{"formula": "K1 N2 Ta1", "sg": "I-42d", "case": "neutral potassium vacancy (V_K), pure-element reservoirs, 32-atom supercell", "xc": "r2SCAN+D3(BJ)-ATM", "formation energy E_f [eV]": 3.51}
{"formula": "Ca1 O1", "case": "scandium dopant on a calcium site (Sc_Ca), 12.5% Sc substitution", "xc": "DFT-LDA", "remark": "doubtful", "total spin moment per cell [μ_B]": 0.000, "largest atomic spin magnetic moment [μ_B]": 0.000}
{"formula": "Al2 As3 Ga2 P1", "sg": "Pmm2", "xc": "GAM", "Voigt–Reuss–Hill shear modulus [GPa]": 44.22, "polycrystalline Young's modulus (Hill) [GPa]": 107.3, "Poisson's ratio from the Hill-averaged bulk and shear moduli": 0.214, "empirically estimated Vickers hardness [GPa]": 6.677, "aggregate compressional wave velocity V_P [km/s]": 5.514, "aggregate shear-wave velocity V_S [km/s]": 3.327}
{"formula": "Ag3 Mg3 Sn1", "sg": "P63/m", "xc": "HISS", "density of states within about 0.4 eV of the Fermi energy [states/eV per atom]": 0.219}